Calculated properties

ordered Mg0.2Hg0.8S (I-4m2) was studied in r2SCAN+D3(BJ), where its hole effective mass (harmonic mean over directions) equals 0.178 m_e.

Within DD-r2SCANH+SOC, CsZnP (P63/mmc) is found to have a theoretical band gap of 1.38 eV.

ZnCdHg2Te4 (P-42m) was studied in PET-OMAD-S+D3(BJ) (machine-learned potential) (remark: without LO-TO splitting), where its top zone-centre optical mode equals 181 1/cm.

Within MS0, Mg4AuCu3 (P4/mmm) is found to have a mean density of states in a window of roughly ±0.2 eV centred on EF of 0.283 states/eV per atom.

Within HSEsol+SOC, Hf2ZrRh (P4/mmm) is found to have a volume of 19.3 Å³ per atom.

Sn4S2SeTe (R3m) was studied in MACE-MPA-0 (machine-learned potential), where its formation energy from the elements equals -0.38 eV per atom.

Within HSE06, cadmium orthogermanate (I-42m) is found to have a compression modulus of 76 GPa.

Within LDA, SrPb2SiCl2 (Immm) is found to have a theoretical band gap of 0.00 eV.

Within PET-OMAD-S (machine-learned potential), Hf2PdAg3 (P4mm) is found to have a min. optical phonon freq. at Γ (imag. as negative) of 75.67 1/cm.

Within LDA, ordered LiBeP0.5Sb0.5 (P4mm) is found to have a theoretical band gap of 0.58 eV.

ordered Mg0.75Cd0.25O (R-3m) was studied in LDA (remark: without LO-TO splitting), where its top zone-centre optical mode equals 644 1/cm.

Within PET-MAD-S 1.6 (machine-learned potential), Li2TlPO4 (I-42m) is found to have a min. optical phonon freq. at Γ (imag. as negative) of 48.39 1/cm.